compound & symmetry & functional & reflectance (450 nm) [%] & reflectance (550 nm) [%] & reflectance (633 nm) [%] & reflectance (650 nm) [%] \\
\hline
Zn2CuNi & Cmmm, orthorhombic & r²SCAN & 51 & 56 & 62 & 64 \\
CuPt2Zr & P4/mmm, tetragonal & r²SCAN & 50 & 55 & 51 & 50 \\
Mg8Ga2Al & Immm & r²SCAN & 82 & 79 & 77 & 77 \\
L12 Mn3Rh & Pm-3m & r²SCAN & 57 & 60 & 58 & 59 \\